Computed values

Task: estimate the r2SCAN result for Sc replacing Cd in ilmenite SnCdO3 (No. 148) (substituted fraction x = 1/8).
Answer: cell parameter a 5.486 Å, lattice parameter c 14.94 Å, average bond length at the dopant site (6 nearest neighbors) 2.186 Å and volumetric strain based on volume per atom -0.194 %

Task: estimate the r²SCAN+D3(BJ) result for Bi2Sb4S4Te5 (No. 8).
Answer: cell parameter a 21.56 Å, unit-cell edge length b 4.154 Å, lattice parameter c 11.31 Å, theoretical density 6.178 g/cc, average nearest-neighbor distance 2.823 Å and ∠(a, c) of the conventional cell 117.5 deg

Task: estimate the r2SCAN result for IrGaO4 (I41md).
Answer: cell parameter a 6.334 Å and lattice parameter c 6.143 Å

Task: estimate the r2SCAN result for Hf2ZrTiN4 (R-3m).
Answer: cell parameter a 3.170 Å and lattice parameter c 30.96 Å

Q: What does r2SCAN give for W substituting for Mn in a sheet of MgMn2O8 (1 in 6)?
A: The cell parameter a is 5.564 Å, the vertical height h between the lowest and highest atoms is 6.817 Å, the average bond length at the dopant site (4 nearest neighbors) is 1.776 Å and the areal strain based on area per atom is 1.880 %.

Task: estimate the r2SCAN result for Ag substituting for Co in Heusler FeCo2Ge (Fm-3m) (1 in 16).
Answer: cell parameter a 5.744 Å, average bond length at the dopant site (8 nearest neighbors) 2.568 Å and volumetric strain based on volume per atom 2.158 %

Task: estimate the r2SCAN result for AgNi4La2P3 (No. 115).
Answer: cell parameter a 4.108 Å and lattice parameter c 9.496 Å

Q: What does r2SCAN give for Au replacing Pt (next to 8 Pt and 4 W) in NiPt6W (No. 123) (substituted fraction x = 1/24)?
A: The cell parameter a is 3.930 Å, the lattice parameter c is 7.701 Å, the average bond length at the dopant site (12 nearest neighbors) is 2.769 Å and the volumetric strain based on volume per atom is 0.428 %.

Q: What does r2SCAN give for Mn replacing Ir in NiIrV6 (No. 200) (substituted fraction x = 1/4)?
A: The cell parameter a is 4.685 Å, the average bond length at the dopant site (12 nearest neighbors) is 2.583 Å and the volumetric strain based on volume per atom is -1.006 %.

Task: estimate the r2SCAN result for AuPd6Fe2 (No. 69).
Answer: cell parameter a 3.929 Å, unit-cell edge length b 11.44 Å, lattice parameter c 11.80 Å, theoretical density 11.87 g/cc, average nearest-neighbor distance 2.668 Å and smallest interatomic separation 2.638 Å

Q: What does rev-vdW-DF2 give for Ge2SeTe (P21/m)?
A: The cell parameter a is 4.267 Å, the unit-cell edge length b is 4.085 Å, the lattice parameter c is 11.81 Å, the theoretical density is 5.708 g/cc, the average nearest-neighbor distance is 2.689 Å and the ∠(a, c) of the conventional cell is 96.04 deg.

Q: What does r2SCAN give for ZrTi4Ir (C2/m)?
A: The cell parameter a is 9.808 Å, the unit-cell edge length b is 4.527 Å and the lattice parameter c is 5.581 Å.

Task: estimate the r2SCAN result for SrGaP (Pnma).
Answer: cell parameter a 7.270 Å, unit-cell edge length b 4.601 Å, lattice parameter c 8.728 Å, theoretical density 4.284 g/cc, average nearest-neighbor distance 2.640 Å and smallest interatomic separation 2.454 Å

Task: estimate the r2SCAN result for Cl replacing Te (site 5 of 5) in Zn7Se2Te5 (No. 8) (substituted fraction x = 1/15).
Answer: cell parameter a 7.351 Å, unit-cell edge length b 4.235 Å, lattice parameter c 24.32 Å, average bond length at the dopant site (4 nearest neighbors) 2.646 Å and volumetric strain based on volume per atom 0.102 %

Task: estimate the r2SCAN result for Ca replacing Mg in Ga2Zn3Mg (No. 71) (substituted fraction x = 1/6).
Answer: cell parameter a 4.176 Å, unit-cell edge length b 7.740 Å, lattice parameter c 12.66 Å, average bond length at the dopant site (15 nearest neighbors) 3.082 Å and volumetric strain based on volume per atom 1.249 %

Q: What does r2SCAN give for B substituting for C in Zr4CN3 (P-1) (1 in 4)?
A: The cell parameter a is 3.278 Å, the unit-cell edge length b is 7.316 Å, the lattice parameter c is 8.655 Å, the average bond length at the dopant site (6 nearest neighbors) is 2.327 Å and the volumetric strain based on volume per atom is 0.745 %.

Q: What does PBEsol give for Sb replacing Si in Os2USi2 (No. 69) (substituted fraction x = 1/16)?
A: The cell parameter a is 5.828 Å, the unit-cell edge length b is 5.839 Å, the lattice parameter c is 9.611 Å, the average bond length at the dopant site (5 nearest neighbors) is 2.559 Å and the volumetric strain based on volume per atom is 1.530 %.

Q: What does r²SCAN+D3(BJ) give for Bi substituting for Mo in W2TiMoS8 (P3m1) (1 in 4)?
A: The cell parameter a is 3.252 Å, the lattice parameter c is 24.44 Å, the average bond length at the dopant site (6 nearest neighbors) is 2.602 Å and the volumetric strain based on volume per atom is 2.614 %.

Task: estimate the r2SCAN result for Fe substituting for Ru in La2RuNi3Si4 (P-4m2) (1 in 4).
Answer: cell parameter a 4.060 Å, lattice parameter c 9.875 Å, average bond length at the dopant site (4 nearest neighbors) 2.317 Å and volumetric strain based on volume per atom -0.631 %

Task: estimate the r2SCAN result for P replacing N in GaCo3N (No. 166) (substituted fraction x = 1/7).
Answer: cell parameter a 5.248 Å, lattice parameter c 6.769 Å, average bond length at the dopant site (6 nearest neighbors) 2.132 Å and volumetric strain based on volume per atom 4.361 %

Q: What does r2SCAN give for SnAlTi6 (No. 164)?
A: The cell parameter a is 5.825 Å, the lattice parameter c is 9.381 Å, the theoretical density is 5.216 g/cc, the average nearest-neighbor distance is 2.850 Å and the average distance between Sn and its 12 nearest neighbours is 2.915 Å.

Q: What does r2SCAN give for TiInTl2Cl6 (No. 148)?
A: The cell parameter a is 7.899 Å and the lattice parameter c is 16.33 Å.

Task: estimate the r2SCAN result for AlCdY (No. 63).
Answer: cell parameter a 4.669 Å, unit-cell edge length b 8.111 Å, lattice parameter c 7.242 Å, theoretical density 5.529 g/cc, average nearest-neighbor distance 2.882 Å and average distance between Al and its 3 nearest neighbours 2.700 Å

Q: What does r2SCAN give for Sr replacing Y (site 1 of 2) in Sc4Y3N7 (No. 166) (substituted fraction x = 1/9)?
A: The cell parameter a is 3.315 Å, the lattice parameter c is 56.93 Å, the average bond length at the dopant site (6 nearest neighbors) is 2.527 Å and the volumetric strain based on volume per atom is 1.020 %.